Computed values

Compound & Case & Theory & Remark & Result \\
\hline
wet-etch step in which HF in water breaks the Si–Si bond of the SiH$_{3}$-SiH$_{3}$ model of silicon & 6 further explicit waters, etchant at 1 mol/L, associative path & DLPNO-CCSD(T)/CBS//B3LYP-D4 plus ωB97M-V/SMD solvation & this method missed its lab check; the change with temperature is unreliable & base-10 logarithm of the per-bond Eyring rate in s⁻¹ at 80 °C and an etchant concentration of 1 mol L⁻¹ -3.6 \\
gaseous Ir(C12H15Si)(cod) (C12H15Si has SMILES C[Si](C)(C)[c-]1ccc2ccccc21) & from the crystal with space group Pbca, 8 formula units per primitive cell, hypothetical packing copied from the Co analogue & rev-vdW-DF2 & - & molecular dipole moment 0.41 D; d$_{avg}$(Ir–C) 2.220 angstrom \\
reaction Hf(CH3O)(MeCp)2(CH3)* + H* → Hf(MeCp)2(CH3)* + CH3OH* on Hf/N-terminated HfN(100) & - & r2SCAN+rVV10//rev-vdW-DF2 & the same calculation in rev-vdW-DF2 missed its lab check; the barrier may be far too high, as the path may not begin at the reactant's lowest pose & ΔE‡ from the separately adsorbed reactants 2.99 eV \\
m-zirconium oxide & Sr substituting for Zr, charge -1, spin 1/2, about C1 symmetry, nucleus: Zr with 7 O at 2.05 to 2.25 Å, 3.14 Å from the atom with the most spin & PBEsol on HSE06 geometries & this charge is never the stable one; the isotropic part lacks core polarization & ⁹¹Zr anisotropic hyperfine coupling constant b (A∥ = a + 2b) 0.12 MHz \\
reaction Al(C2H5)(hfac)* → Al(hfac)* + C2H5* on Al/Cu-terminated η2-CuAl(001) (axes b < c < a) & hfac: hexafluoroacetylacetonate & harmonic transition-state theory on optB88-vdW//rev-vdW-DF2 & the same calculation in rev-vdW-DF2 missed its lab check on barriers & log₁₀ of the forward rate constant k$_{f}$ (s⁻¹) at 200 °C -4.3; log₁₀ of the forward rate constant k$_{f}$ (s⁻¹) at 300 °C -1.4; log₁₀ of the forward rate constant k$_{f}$ (s⁻¹) at 400 °C 0.7; common logarithm of the rate constant of the back reaction in s⁻¹ per site, at 300 °C and unit coverages 3.1 \\
H interstitial at the SiO$_{2}$/Si$_{0.75}$Ge$_{0.25}$(110) interface (Si$_{0.75}$Ge$_{0.25}$ strained to Si) & 1.3 Å into the amorphous SiO2 from interface 1, bonded to 1 O at charge +1, bonded to 1 Si at charge -1, Fermi level at the VBM of Si0.75Ge0.25, against H2 molecules & r2SCAN meta-GGA & one site in one model; its rebonding leaves an atom further out short of a bond; not checked against measurements & formation energy of the 0 charge state 1.19 eV; formation energy of the -1 charge state 1.23 eV \\
amorphous In-Ga-Zn oxide (In:Ga:Zn = 3:2:1) & O atom (of a hydroxyl; neighbours In at 2.12 Å (which has 6 O), In at 2.26 Å (6 O); H at 0.976 Å; 0.98 Å from the defect) at interstitial H (charge +1; as a hydroxyl; nearest metals Ga at 2.5 Å, In at 2.6 Å, In at 2.7 Å, In at 2.8 Å and In at 2.8 Å), 1 eV broadening, energy scale calibrated to ZnO's measured peak & LAK with a full core hole on r2SCAN geometries & not checked against measurements; a learned potential made the glass & O K-edge XANES peak height (absolute cross section, peak 1 of 3) 1.26 Mb; σ$_{abs}$ at O K-edge peak 2 of 3 0.96 Mb; absolute height of the 3rd of 3 oxygen K-edge absorption peaks 0.39 Mb \\
otherwise H-terminated Si(110) & those unreacted Si-H bonds that were held in place (9 per cell) around the step SnH4(g) → SnH3* + H* (at two bonded surface atoms (bare Si and bare Si)), 1.3 nm² cell & finite-field PBEsol & not checked against measurements; the product may have lower forms; each bond is taken as a local mode & integrated molar absorption coefficient summed over their IR stretching bands (after the step, field normal to the surface) 51 km/mol \\